First-principles data

1. Zr2SiGe (Pmn21): DFT-PBEsol formation energy -0.96 eV/atom
2. Sr4SeTe2S (Cmmm): r2SCAN+rVV10 formation energy -2.18 eV/atom
3. Cd5HgO6 (C2/m): SevenNet-l3i5 (machine-learned potential) formation energy -0.87 eV/atom
4. CsTiO6Br (P312): DFT-PBEsol formation energy -1.20 eV/atom
5. Nb4GePN2 (P-6m2): WC formation energy -0.94 eV/atom
6. Hg3CdSe4 (R3m): DFT-PBEsol formation energy -0.30 eV/atom
7. InGdPtGe2 (I-4m2): MS-PBEl formation energy -0.51 eV/atom
8. Sc4Se5S (Fdd2): PET-MAD-S 1.6 (machine-learned potential) formation energy -2.02 eV/atom
9. MgPtCu4 (F-43m): TPSS formation energy -0.18 eV/atom
10. BaO4 (P2/m): HSE06+D3(BJ) (remark: doubtful: it includes the strain energy of another functional's geometry) formation energy -0.95 eV/atom
11. MgCdSe2 (Pmn21): DFT-PBEsol formation energy -0.84 eV/atom
12. Hf4CuZn (P4/mmm): DFT-PBEsol formation energy -0.16 eV/atom
13. La2S2Te (Immm): MACE-MPA-0 (machine-learned potential) formation energy -2.01 eV/atom
14. Sb2S2Se (R-3m): optB86b-vdW formation energy -0.32 eV/atom
15. MgZrCuZn (F-43m): hybrid DFT (HSE06) formation energy -0.20 eV/atom
16. In2Se5S (P1): optB86b-vdW (remark: doubtful: it includes the strain energy of another functional's geometry) formation energy -0.27 eV/atom
17. Hf2Ta3Rh (R-3m): OFR2 formation energy -0.29 eV/atom
18. Ca3NAs (P63/mmc): DFT (LDA) formation energy -1.19 eV/atom
19. Sr2Zn2Sb2O (P63/mmc): DFT (r2SCAN) formation energy -1.31 eV/atom
20. TiIn3 (I4/mmm): WC formation energy -0.12 eV/atom
21. TaMoCuPt (Pmmm): WC formation energy -0.20 eV/atom
22. Cd2Zn4S5Se (R3m): r2SCAN+D3(BJ) formation energy -0.91 eV/atom
23. BaZn3Ga (I4mm): DFT (r2SCAN) formation energy -0.29 eV/atom
24. Bi2Sb2STe5 (R3m): hybrid DFT (HSE06) (remark: doubtful: it includes the strain energy of another functional's geometry) formation energy -0.18 eV/atom
25. AgSc2In (P4/mmm): PET-OMat-S (machine-learned potential) formation energy -0.37 eV/atom
26. RuNi5Sn2 (I4/mmm): DFT (r2SCAN) formation energy -0.03 eV/atom
27. Cd3HgSe4 (I-42m): DFT-PBEsol formation energy -0.48 eV/atom
28. YSc2InN4 (P4mm): DFT-PBEsol formation energy -1.43 eV/atom
29. Li3Au3H4F2 (Cm): SevenNet-l3i5+D3(BJ) (machine-learned potential) formation energy -0.74 eV/atom
30. BaEuIr2Ge6 (Amm2): optPBE-vdW formation energy -0.57 eV/atom
31. TaNi (P4/nmm): SCAN (remark: doubtful: it includes the strain energy of another functional's geometry) formation energy -0.23 eV/atom
32. Zn3HgS4 (Cmmm): PET-OMat-S (machine-learned potential) formation energy -0.33 eV/atom